First-principles data

the gas-phase reaction Al(N(CH3)2)I2 → Al(N(CH3)2)I + I / PBE0-D3(BJ) (remark: not checked against measurements) / reaction enthalpy at 298 K 332.3 kJ/mol / reaction entropy at 298 K and 1 bar 140 J/(mol K)
gas-phase reaction B(NEtMe)3 + HF → BF(NEtMe)2 + HNEtMe / ωB97M(2)//PBE0-D3(BJ) (remark: not checked against measurements) / reaction enthalpy at 298 K -62.3 kJ/mol
gas-phase reaction SiCl3(CH2CH2CH3) + Si(OH)(OSiH3)3 → SiCl2(OH)(CH2CH2CH3) + SiCl(OSiH3)3, second reactant: a molecular model of a lone silanol; surface modeled: silica / r2SCAN-D4//ωB97X-D3(BJ) (remark: not checked against measurements) / reaction enthalpy at 298 K -3.7 kJ/mol
gas-phase reaction SbH2(OMe) → SbH + MeOH / ωB97M-V//PBE0-D3(BJ) (remark: not checked against measurements) / reaction enthalpy at 298 K 94.1 kJ/mol / Gibbs energy of reaction at 298 K and 1 bar 52 kJ/mol / Gibbs energy of reaction at 500 K and 1 bar 23 kJ/mol / Gibbs energy of reaction at 700 K and 1 bar -5 kJ/mol